Crystal; Space group; System; Theory; Remark; Distance from the Ar atom to its nearest neighbour, O (charge 0) [Å]; Distance from the Ar atom to its nearest neighbour, O (charge -2) [Å]
ZrHfO₄; Cmmm; Arᵢ defect; hybrid DFT (HSE06); this charge state isn't settled; 2.42; 2.41